Calculated properties

Cd on Ag's site in Ag2SO3 in P21/c (site 4e at 0.37 0.11 0.56, in the growth that favours it most) was studied in r2SCAN with HSE06 band edges, where its defect formation enthalpy with the Fermi energy at midgap equals 1.90 eV.

Within r2SCAN+rVV10 with HSE06 band edges, carbon replacing arsenic in Sr4SbAsO in I4mm is found to have an E(2+/+) - E_VBM of 0.02 eV, an E_CBM - E(2+/+) of 1.72 eV, an E(+/0) - E_VBM of 0.42 eV, an E_CBM - E(+/0) of 1.32 eV, an E(0/−) - E_VBM of 0.94 eV and an E_CBM - E(0/−) of 0.80 eV.

Within r2SCAN with HSE06 band edges, the carbon vacancy in β-ZnC2O4 is found to have an E(+/0) - E_VBM of 1.26 eV, an E_CBM - E(+/0) of 3.92 eV, an E(0/−) - E_VBM of 2.81 eV, an E_CBM - E(0/−) of 2.37 eV, an E(−/2−) - E_VBM of 3.13 eV and an E_CBM - E(−/2−) of 2.05 eV.

Within r²SCAN, MgSeO3·2H2O in P2_1/c is found to have a mean atomic volume of 9.7 Å3/atom.

Within r2SCAN+rVV10 with HSE06 band edges, fluorine replacing tellurium in Zn2TeSe in Cm (site 2a at 0.43 0 0.8) is found to have an E(+/−) - E_VBM of 1.34 eV and an E_CBM - E(+/−) of 0.76 eV.

Within DD-RSH-CAM, Li on Zn's site in CdZnSe2 in Pmn21 is found to have an E(0/−) - E_VBM of 0.07 eV and an E_CBM - E(0/−) of 2.34 eV.

Cr as a dilute alloying solute in AlTi3N4 in Pm-3m was studied in r²SCAN (remark: it replaces Al), where its E_sol at the solubility limit equals -1.79 eV, its volume change equals -0.8 Å³ per solute atom and its magnetic moment m of the solute equals 1.0 μ_B.

Within PBE0, Ga on Al's site next to a vacancy of O in theta-Al2O3 in C2/m (remark: Ga_Al–v_O(+2) has rearranged away from the named sites) is found to have an E(2+/0) - E_VBM of 3.07 eV.

Within HSE06, the sodium interstitial paired with aluminum replacing silicon in quartz (SiO2) in P3_221 (remark: the host may rearrange around Al_Si–Na_i(-2); some electrons of Al_Si–Na_i(-2) may be the host's own; the host may rearrange around Na_i(-1)) is found to have a complex binding energy (n-type limit, EF = Ec, positive means attraction) of -0.27 eV.

Within r2SCAN+rVV10 with HSE06 band edges, the indium vacancy in wurtzite InSb in P6_3mc (remark: further charges may be stable) is found to have an E(+/2−) - E_VBM of 0.18 eV and an E_CBM - E(+/2−) of 0.19 eV.

Within r²SCAN, Sc8CO3N3(01-12) in R-3m (Sc4O2N2 termination above Sc4CON) is found to have a work function Φ of 1.74 eV.

Within r²SCAN, La3Ni4P4O2(1114) in I4/mmm (P termination above LaNi2P) is found to have a work function Φ of 3.40 eV.

ZrSe2 in R-3m was studied in r2SCAN+rVV10, where its energy cost of exfoliation per unit area (ΔE_exf) equals 16.6 meV/Å^2, its energy cost per atom of exfoliating a layer equals 69 meV atom⁻¹, its E_exf (lower-energy stacking) equals 19.0 meV/Å^2 and its ionization potential (IP) of the isolated layer equals 5.98 eV.

Within HSE06, ZrTeSe in P3m1 is found to have a calculated Eg (monolayer) of 0.38 eV.

Within r2SCAN with HSE06 band edges, nitrogen replacing oxygen in K2ZrGe2O7 in C2/c (site 4e at 0 0.14 0.25, in the growth that favours it most) (remark: further charges may be stable) is found to have a defect formation enthalpy with the Fermi energy at midgap of 2.14 eV.

Within HSE06, cobalt diffusing interstitially in zinc-blende InP in F-43m (singly positive, unpaired electrons: 2) (remark: The search reached its limit of time before it had tried every likely hop, so a lower path is likelier than usual) is found to have an Em (3D) of 0.50 eV.

Dy2Pd2In(201) in P4/mbm (Pd termination above Dy) was studied in r²SCAN, where its work function Φ equals 3.59 eV.

Ru6AlSi5(011) in Immm (a half layer of Al termination above Ru) was studied in r²SCAN, where its work function Φ equals 4.31 eV.

Within r2SCAN with HSE06 band edges, zirconium replacing scandium in Y5ScN6 in C2/m (in the growth that favours it most) (remark: Its formation energy is below zero at every Fermi level, so either the crystal takes up this defect in bulk, or a competing phase that would limit it isn't listed) is found to have an E_form at the VBM (q = +1) of -1.75 eV and an E_form at the VBM (q = 0) of -0.69 eV.

A native oxygen interstitial in Na2UO2(P2O7) in Pna2_1 was studied in r2SCAN with HSE06 band edges, where its E(+/0) - E_VBM equals 1.33 eV, its E_CBM - E(+/0) equals 2.98 eV, its E(0/2−) - E_VBM equals 2.99 eV and its E_CBM - E(0/2−) equals 1.32 eV.

Within DD-RSH-CAM, nitrogen replacing sulfur in HgCd2SeS2 in Cmc2_1 is found to have an E(3+/2+) - E_VBM of 0.48 eV and an E_CBM - E(3+/2+) of 1.33 eV.

CsTh2(PO4)3(20-1) in C2/c (O termination above O and O, from the bulk band edges) was studied in HSE06, where its ionization energy equals 8.03 eV.

Within r2SCAN with HSE06 band edges, fluorine replacing sulfur in Be2SeS in I-42d (in the growth that favours it most) is found to have an E_form at the VBM (q = +1) of -0.16 eV and an E_form at the VBM (q = -1) of 6.16 eV.

Within r2SCAN+rVV10, Sr2As(001) in I4/mmm (Sr termination above As) is found to have a direction-averaged surface stress (tensile positive) of 1.1 N/m.